Computed values

* clean MgO(100), Br atom (bonded to Mg of the surface; accepting an H bond from O) of reacted HBr (split into Br (on Mg) and H (on O)), coverage 0.71 per nm²: r2SCAN on r2SCAN+rVV10 geometries (remark: other products may be lower) Bader charge of Br (ground state) -0.80 e, Bader charge of Br (with the core hole, counting its charge) 0.03 e, adsorbate's gain of Bader electrons with the core hole (which overstates the charge transfer) 0.17
* Mo in Im-3m, Br at a vacancy trap site, Br next to 14 Mo: r2SCAN meta-GGA Bader charge of Br -0.71 e, Bader volume of Br 17.3 Å³
* hydrogen-passivated Si0.5Ge0.5(100)-2×1 surface (one H on each dimer atom), Br atom (bonded to Si of the surface) of reacted Br2 (split into Br (on Ge) and Br (on Si)), coverage 0.82 per nm²: r2SCAN on r2SCAN+rVV10 geometries (remark: one random arrangement of the alloy; other products may be lower) Bader charge of Br (ground state) -0.67 e, Bader charge of Br (with the core hole, counting its charge) 0.04 e, adsorbate's gain of Bader electrons with the core hole (which overstates the charge transfer) 0.26
* clean Cu(111), Br atom (bonded to 3 Cu of the surface) of reacted HBr (split into Br (on Cu) and H (on Cu)), coverage 1.14 per nm²: r2SCAN on r2SCAN+rVV10 geometries (remark: other products may be lower) Bader charge of Br (ground state) -0.44 e, Bader charge of Br (with the core hole, counting its charge) 0.02 e, adsorbate's gain of Bader electrons with the core hole (which overstates the charge transfer) 0.54